{"formula": "a-InGaZnO4 at a low density of 5.24 g/cm³", "case": "O atom (bonded to 3 In and 1 Zn; 3.45 Å from the defect) at interstitial H (charge -1; as a hydroxyl; nearest metals Ga at 2.6 Å, In at 2.7 Å, In at 2.7 Å, In at 2.9 Å and Zn at 3.0 Å)", "xc": "LAK on r²SCAN geometries", "remark": "such values missed their lab check; a learned potential made the glass; metals trap two of the electrons, and in HSE06 such forms are almost never as stable as charge +1; includes a lasting rearrangement of the glass", "C_Q (e²qQ/h) of ¹⁷O [MHz]": -2.89}